Simulation summary

We ran r2SCAN+rVV10//rev-vdW-DF2 on the reaction HfHNCl* → HfNCl* + H* on Hf/N-terminated HfN(100) (remark: the same calculation in rev-vdW-DF2 missed its lab check; the program warned about an electronic state) and found that its activation energy (E_a) relative to the adsorbed reactant state is 1.08 eV.

When the aqueous conversion of [TeF(OH)3(H2O)] (distorted square pyramidal, singlet) to [TeF(OH)3(H2O)2] (octahedral, singlet) (balanced by liquid water) is calculated with PBE0-D3(BJ)/SMD//B3LYP-D4 with no outer waters (remark: not checked against measurements), the Gibbs energy change under standard-state conditions at 25 °C is 15.3 kJ/mol.

When Mo(PhEt)2 adsorbed on Mo(321) (PhEt: ethylbenzene) is calculated with rev-vdW-DF2, the change in zero-point energy upon adsorption is -0.2 eV, the q_ads (Bader) is -1.64 e, the ΔΦ_ads at an area of 1.67 nm² per adsorbate is -0.77 eV and the ω_max of the adsorbate (harmonic) is 3096 cm-1.

We ran r²SCAN on a Ga atom (bonded to 4 O; 3.37 Å from the defect) at interstitial H (charge -1; as H on metal; nearest metals Ga at 1.6 Å, Zn at 1.7 Å, In at 3.3 Å, Ga at 3.4 Å and In at 3.4 Å) in low-density non-crystalline InGaZnO4 (mass density 5.24 g/cm³) (remark: such values missed their lab check; a learned potential made the glass; usually not the lowest form at this charge) and found that its ⁷¹Ga NMR quadrupolar coupling parameter C_Q is -13.1 MHz and its EFG asymmetry parameter η is 0.08.

When boron on the carbon site (B_C) in 3C-SiC (dopant-favourable growth limit, (Δμ_B, Δμ_C) = (-0.06, -0.59) eV with respect to the elements) is calculated with r2SCAN with HSE06 band edges (remark: not checked against measurements), the defect formation energy ΔH_D,q (q = 0, E_F = E_V) is 2.19 eV, the defect formation energy ΔH_D,q (q = -1, E_F = E_V) is 2.98 eV and the defect formation energy with E_F halfway between the VBM and CBM is 1.87 eV.

We ran r²SCAN on Cl substituting for Ni at the Σ11 (113)[1-10] symmetric tilt grain boundary in fluorite NiSi2 (substituting for Ni 0.5 Å from the boundary plane, one solute atom per 0.72 nm²) (remark: not checked against measurements; the solute relaxes over 1 Å off that site) and found that its segregation energy E_seg (zero: solute substituting in bulk NiSi2, negative: bound) is -2.61 eV.

When the reaction SiCl* + H* → HCl* + Si* on Ru(0001) is calculated with RPBE//rev-vdW-DF2 (remark: not checked against measurements), the energy of reaction with all species adsorbed separately is 1.84 eV.

When interstitial hydrogen (H_i) in quartz-type GeO2 (most stable geometry for each charge state) is calculated with DD-r2SCAN (remark: not checked against measurements), the lowest principal elastic dipole moment at charge +1 and E_F = E_v (positive sign: defect expands the lattice) is -1.8 eV, the elastic dipole P_mid (intermediate eigenvalue, positive for outward expansion of the crystal), charge +1, E_F = VBM is 0.2 eV and the maximum eigenvalue of the elastic dipole tensor P_ij for q = +1 and E_F = E_VBM (positive = expansive) is 1.6 eV.

When SiCl4 adsorbed on Si-terminated TaSi2(10-12) is calculated with rev-vdW-DF2 (remark: this method missed its lab check on binding energies), the harmonic Gibbs free energy of adsorption at 10 Pa and 200 °C is 0.76 eV, the harmonic Gibbs free energy of adsorption at 10 Pa and 300 °C is 0.99 eV and the harmonic Gibbs free energy of adsorption at 10 Pa and 400 °C is 1.22 eV.

We ran RPBE//r2SCAN+rVV10 on the etch step *NH + HCl(g) → Cl (on 1 Ga) + *NH-H (HCl splitting its H-Cl bond) on GaN(10-10), with one NH2 on each top Ga and one H on each top N (0.99 nm² cell) (remark: not checked against measurements) and found that its energy change on forming the product from the separated reactants is 1.57 eV.

We ran r2SCAN+rVV10 on TaF5(ads) on surface-fluorinated α-phase Al2O3(0001) with 15.3 bridging F per 100 Å² (associative (non-dissociative) adsorption at 0.73 nm⁻²) and found that its distortion energy of the surface on adsorption is 0.05 eV, its E_def(adsorbate) is 0.12 eV, its adsorbate-surface interaction energy relative to the deformed fragments is -0.54 eV, its non-local dispersion part of the adsorption energy is -0.27 eV, its change in zero-point energy upon adsorption is 0.02 eV and its ω_max of the adsorbate (harmonic) is 741 cm-1.

When tmeda adsorbed on Al/Co-terminated CoAl(110) (tmeda: tetramethylethylenediamine) is calculated with rev-vdW-DF2 (remark: this method missed its lab check), the adsorption energy, with more negative values meaning stronger binding is -1.36 eV and the formation energy relative to CH4(g), NH3(g) and H2(g) is 4.39 eV.

We ran HSE06 on Hf0.5Zr0.5O2 in the polar orthorhombic (Pca2₁) phase with anion-site N (3.12%) and compensating vacancies on 1.56% of the O sites (fully relaxed Hf16Zr16O61N2 supercell, one special quasi-random structure) (remark: not checked against measurements) and found that its Hill average of the bulk modulus, K_H is 219 GPa and its G_H is 110 GPa.

We ran r2SCAN+rVV10 on one HF molecule in amorphous SiO2 (at one cell's bottleneck, in a ring of 10 Si and 10 O atoms, centred 2.34 Å from the nearest atom of the undisturbed glass, closest contact H to O 1.68 Å) (remark: not checked against measurements; a learned potential made the glass) and found that its activation energy for permeation, from the gas phase to the top of the easiest path through the glass is -0.03 eV, its overall diffusion barrier along the optimal minimum-energy path (MEP) through the glass, referenced to the lowest-energy site is 0.46 eV and its permeation-barrier zero-point correction ΔE_ZPE is 0.08 eV.

We ran PBEsol on Mg-doped wurtzite ZnO with Mg on 58.3% of cation sites (stress-free, single Mg28Zn20O48 special quasirandom structure, collective polarization reversal through the hexagonal-BN-like intermediate) (remark: the same calculation in r2SCAN+rVV10 missed its lab check; real films switch at far lower fields) and found that its intrinsic coercive field from max. dE/dP along the path, forward switching is 8.1 MV/cm and its intrinsic E_c from the steepest slope of the path (backward) is 8.2 MV/cm.

We ran transition-state theory on ωB97M-V//PBE0-D3(BJ) on the gas-phase reaction Y(OEt)3 + NH3 → Y(NH2)(OEt)2 + EtOH (remark: not checked against measurements; the saddle lies below the separated products; the reactants first form a complex; the barrier from the reactants' complex may be much higher) and found that its log10 of the pseudo-first-order rate coefficient (s⁻¹) at 200 °C under 100 Pa of the co-reactant is -0.8, its log10 of the pseudo-first-order rate coefficient (s⁻¹) at 300 °C under 100 Pa of the co-reactant is 0.8 and its log10 of the pseudo-first-order rate coefficient (s⁻¹) at 400 °C under 100 Pa of the co-reactant is 1.9.

We ran a collision-limit estimate on ωB97M(2)//PBE0-D3(BJ) on the gas-phase reaction Ta(NEt)Cl3 → Ta(NEt)Cl2 + Cl (remark: not checked against measurements) and found that its upper-bound log10 k(p→∞) at 200 °C, with k in s⁻¹ is -35.2, its upper-bound log10 k(p→∞) at 300 °C, with k in s⁻¹ is -26.0 and its upper-bound log10 k(p→∞) at 400 °C, with k in s⁻¹ is -19.6.

We ran r²SCAN on the +2 charge state of a peroxide created by self-trapping of holes in a-Ga-Zn-O (Ga-to-Zn ratio of 1 to 1) (on atoms at most a few Å from an O site at the VB maximum, starting Zn–O bond distances 1.89/1.90/1.91 Å) (remark: a learned potential made the glass; not checked against measurements, and a related check on crystals missed; one site in one model; the holes would rather be in the valence band) and found that its transition level (2+/0) below E_c is 2.14 eV and its transition level (2+/0) above E_v is -0.52 eV.

We ran RPBE//rev-vdW-DF2 on the reaction Ru(Me-amd)2* + H* → Ru(Me-amd)* + HMe-amd* on Al-terminated RuAl(100) (HMe-amd: N,N'-dimethylacetamidine, Me-amd: N,N'-dimethylacetamidinate) (remark: this method puts whole depositions too far uphill) and found that its energy of reaction with all species adsorbed separately is 0.44 eV.

When magnesium at a substitutional site (Mg_C) in diamond (C) (most stable geometry for each charge state) is calculated with r²SCAN, the minimum principal component of the elastic dipole tensor for q = 0 (positive = expansive) is 27.7 eV, the P_2 (q = 0), elastic dipole tensor eigenvalue with P_1 ≤ P_2 ≤ P_3 (positive for expansion) is 28.7 eV and the largest principal value of the elastic dipole tensor in charge state 0 (positive for lattice expansion) is 35.1 eV.

We ran rev-vdW-DF2 on ScCp3 adsorbed on Sc/Si-terminated ScSi(010) (axes c < a < b) and found that its minimum bond length from adsorbed-species carbon to surface scandium is 2.54 angstrom, its minimum bond length from adsorbed-species hydrogen to surface scandium is 2.25 angstrom, its d_max(Sc-C) within the adsorbate is 2.69 angstrom and its longest C-C bond length in the adsorbate is 1.45 angstrom.

We ran HISS on a Si dangling bond (backed by three O) near the interface of SiO2 on Si(110) (4.3 Å into the amorphous SiO2 from interface 2) (remark: one site in one model; shallow levels aren't counted) and found that its charge state of lowest formation energy with E_F at the silicon valence band edge is 1 e and its stable charge state at the Si CBM is 0.00 e.

When a Ga atom (with a share of the trapped electrons; neighbours O at 1.91, 1.92 and 1.93 Å; nearest metal Ga at 2.46 Å; 1.52 Å from the defect) at an O vacancy (charge 0; the missing O was bonded to 3 Ga; nearest metals Ga at 1.5 Å, Ga at 1.6 Å, Ga at 2.2 Å, Ga at 3.5 Å and Ga at 3.9 Å) in amorphous In-Ga-O with In:Ga = 1:5 is calculated with r²SCAN (remark: not checked against measurements; a learned potential made the glass; with the core hole its sign may differ), the initial-state Ga 1s core-level binding energy shift relative to the Ga average in the defect-free film is -0.17 eV and the Ga 1s binding energy shift in the initial-state approximation, relative to the same atom without the defect is 0.09 eV.

We ran rev-vdW-DF2 on SiCl3F adsorbed on Ni-terminated δ-Ni2Si(100) (axes b < a < c) and found that its minimum bond length from adsorbed-species chlorine to surface nickel is 2.35 angstrom, its fluorine–silicon bond length in the adsorbate is 1.59 angstrom and its d_max(Si-Cl) within the adsorbate is 2.06 angstrom.